With WC, we obtain for AgBa2Cu in P-1 a density of states within about 0.4 eV of the Fermi level of 0.669 states/eV per atom.